First-principles data

formula  case  method  remark  nearest-neighbour Cl_ads–Ni_surf distance [Å]  Cl-Si bond length of the adsorbed species [Å]  Si-H bond length of the adsorbed species [Å]
SiH2Cl2 adsorbed on Ni-terminated δ-Ni2Si(100) (axes b < a < c) precovered with 22.9 Ni per nm²  supercell area of 1.05 nm²  rev-vdW-DF2  an adsorbed state may be short-lived; it may split as it lands  2.32  2.09  1.48